Compound & Space group & Method & Density [g/cm³] & Mean distance to the nearest neighbour [Å] & Lattice constant a [Å] & Lattice constant c [Å] & Mean distance from the As site to its 4 nearest neighbours [Å] \\
\hline
In$_{3}$Al$_{2}$As$_{2}$Sb$_{3}$ & #160 & DFT (r2SCAN) & 5.032 & 2.635 & 4.404 & 53.83 & 2.648 \\